{"compound": "HgZnSe2", "space_group": "I-42d", "method": "r²SCAN", "effective mass of electrons [m_e]": 0.05}
{"compound": "AgBTeSe", "space_group": "I212121", "method": "r²SCAN", "effective mass of electrons [m_e]": 0.22}
{"compound": "MgAg2SiTe4", "space_group": "I-42m", "method": "GGA-PBEsol", "effective mass of electrons [m_e]": 0.09}
{"compound": "AgInGeTe2S2", "space_group": "C2", "method": "PBEsol+D3", "effective mass of electrons [m_e]": 0.36}
{"compound": "Ge2Nb2O7", "space_group": "C2/m", "method": "GGA-PBEsol", "remark": "doubtful", "effective mass of electrons [m_e]": 1.09}
{"compound": "Na2CuPS4", "space_group": "I-4", "method": "optB88-vdW", "effective mass of electrons [m_e]": 0.32}
{"compound": "H2HgF4", "space_group": "C2/m", "method": "rVV10", "remark": "doubtful: two programs disagree under rVV10", "effective mass of electrons [m_e]": 0.63}
{"compound": "Ge3Si11", "space_group": "R3m", "method": "optPBE-vdW", "effective mass of electrons [m_e]": 0.27}
{"compound": "CdV2O6", "space_group": "Amm2", "method": "GGA-PBEsol", "effective mass of electrons [m_e]": 1.45}
{"compound": "B6P", "space_group": "R-3m", "system": "at 5 GPa", "method": "DFT-LDA", "effective mass of electrons [m_e]": 0.38}
{"compound": "CsMgCuSe2", "space_group": "Cmme", "method": "GGA-PBEsol", "effective mass of electrons [m_e]": 0.37}
{"compound": "Rb4Li4Te3Se", "space_group": "I4mm", "method": "WC", "effective mass of electrons [m_e]": 0.24}